{"formula": "Ga2Al3Sb4As", "sg": "R3m", "xc": "GGA-PBE", "remark": "doubtful: the gap is so narrow that the bands may be crossed or inverted", "theoretical smallest direct gap [eV]": 0.034}